Crystal	System	Method	Remark	Relative energy of substitutional Pt, referenced to the most stable Pt state there [eV]	Energy of the Pt–vacancy pair on the Cu lattice sites above the Pt ground-state configuration there [eV]
Pt interfacial diffusion along the coincidence boundary between Cu(111) and 3C-SiC(111) terminated by Si	periodic interface cell with 13:9 surface cells, 13.9° between the lattices, SiC strain -1.4% × -1.4%	PBEsol	the same calculation in r2SCAN missed its lab check; an idealized interface	0.00	1.13